Simulation summary

clean p(2×2)-reconstructed Ge(100) surface with asymmetric dimers, reaction B2H6 → B2H5* + H*, lateral cell area: 1.28 nm²; r²SCAN+rVV10 (remark: other bonds change too); d(B–Ge) of the new bond in the product: 2.06 angstrom; d(H–Ge) of the new bond in the product: 1.54 angstrom
gaseous NbO(OMe)2, name: dimethoxooxoniobium; ωB97X-D3(BJ); smallest niobium–oxygen internuclear separation (central atom to ligand): 1.702 angstrom; maximum Nb–O distance (central atom to ligand): 1.891 angstrom; smallest ∠(O–Nb–O): 116 degrees; θ_max(O–Nb–O): 123 degrees
amorphous SiO2 surface with an OH density of 4.1 nm⁻², reaction [C2F3O2]* + HfCl4 → Cl* + [C2F3O2]HfCl3 at a full inhibitor layer of CF3COOH (bound by CF3COOH + OH* → C2O2F3* + H2O; 3.4 per nm²), less one molecule per cell,, lateral cell area: 1.45 nm²; r²SCAN+rVV10 (remark: not checked against measurements; one patch of a glass that a learned potential made; the slab has a lower form); transition-state energy relative to the separated reactants: 0.40 eV; reaction barrier from the adsorbed state: 1.36 eV; reaction energy with the products still adsorbed, referenced to the separated reactants: -0.32 eV; net reaction energy with reactants and products at infinite separation: 0.27 eV
alpha-aluminum(III) oxide, C in an interstitial position, charge 0, C1 symmetry, local vibrational mode: the 2nd highest of 2, an asymmetric Al-C-Al stretch; HSE06 at r²SCAN's lattice (remark: its lab check passed, but had no case like this); mode frequency (harmonic): 964 cm^-1
a Ga vacancy near the interface of Al2O3 on GaN(0001), 1.6 Å into the GaN from interface 2, the N face, (000-1), of GaN against Al2O3, at a site bonded to 4 N; hybrid DFT (HSE06) (remark: one site in one model; the defect moves or rebonds away from this site); integrated spin density in charge state +2: 1 μB; minimum N–N distance across the vacancy (q = +2): 1.42 angstrom; highest Hirshfeld atomic spin density, on N, q = +2: 0.58 μB
gas-phase reaction Ga(nBu)Cl2 → GaHCl2 + C4H8, C4H8: 1-butene; r²SCAN-D4//PBE0-D3(BJ) (remark: the same calculation in ωB97M-V missed its lab check); one-step activation enthalpy at 298 K: 162.1 kJ mol⁻¹
nickel monoaluminide (space group #221), under [100] uniaxial compressive stress; DFT (r2SCAN); compressive true stress σ_true at 0.8% compressive strain: 1.00 GPa; compressive true stress σ_true at 2% compressive strain: 2.71 GPa; compressive true stress σ_true at 4% compressive strain: 5.97 GPa; compressive true stress σ_true at 6% compressive strain: 9.92 GPa; compressive true stress σ_true at 8% compressive strain: 14.7 GPa; compressive true stress σ_true at 10% compressive strain: 20.8 GPa
reaction Al(Me-amd)(CH3)2* → Al(Me-amd)(CH3)* + CH3* on Al-terminated θ-CuAl2(001), Me-amd: N,N'-dimethylacetamidinate; harmonic transition-state theory on r²SCAN+rVV10//rev-vdW-DF2 (remark: the same calculation in rev-vdW-DF2 missed its lab check on barriers; no saddle, as the path falls straight to the products); 200 °C forward rate constant, log10(k/s⁻¹): 9.1; 300 °C forward rate constant, log10(k/s⁻¹): 9.5; 400 °C forward rate constant, log10(k/s⁻¹): 9.8; log10 of the site-normalized backward rate constant in s⁻¹ at unit coverages, 300 °C: 9.7; reactive sticking coefficient at 300 °C (log10): 0.0
Al-doped polar orthorhombic (Pca2_1) Hf0.5Zr0.5O2 with Al on 6.25% of cation sites, compensating vacancies on 1.56% and uncompensated vacancies on 1.56% of the O sites, stress-free, single Hf15Zr15Al2O62 special quasirandom structure, lowest-barrier path found without constraints for polarization reversal in 32 formula units; DFT (r2SCAN) (remark: not checked against measurements; the saddle is unconfirmed; a path that begins at a vacancy wasn't tried); ferroelectric switching barrier: 65.9 meV per formula unit
boron nitride (space group #216), As incorporated on the N sublattice, [defect] = 1×10²⁰ cm⁻³, q = +2, ignoring scattering from mobile carriers; HSE06 (partly with r²SCAN force constants) + T-matrix and Boltzmann transport (remark: the same calculation in r2SCAN missed its lab check on dopants that give free carriers; the defect's scattering is probably a little low; rough, as its electronic state depends on the k-points; the force constants are rough); decrease in the lattice contribution to the thermal conductivity at 300 K: 70 %; defect-induced thermal resistivity at 300 K: 2.6 m K/kW
β-Si3N4(0001) with 6.0 F and 6.0 NH per nm², recoil ejection of SiF from the surface, SiF with 3 Si-N bonds to the surface given 21.86 eV of translational energy straight out along the normal, its Si starting 1.28 Å under the highest atom, single run in a 1.50 nm² cell at 0 K; r²SCAN molecular dynamics; vertical displacement of SiF at 5.73 fs: 0.53 angstrom; vertical displacement of SiF at 11.63 fs: 1.03 angstrom; vertical displacement of SiF at 19.05 fs: 1.56 angstrom; vertical displacement of SiF at 27.44 fs: 2.05 angstrom; vertical displacement of SiF at 37.19 fs: 2.51 angstrom; vertical displacement of SiF at 52.19 fs: 3.04 angstrom
Ru(10-10) with a single Ru adatom; r²SCAN+rVV10 (remark: this method missed its lab check on barriers; functionals disagree on its spin; the slab's magnetism may be an artefact); hopping barrier along the easiest diffusion direction: 0.441 eV; Ea for hopping along the second-fastest diffusion direction: 1.334 eV; E_exch, barrier for swapping with a top-layer atom: 1.822 eV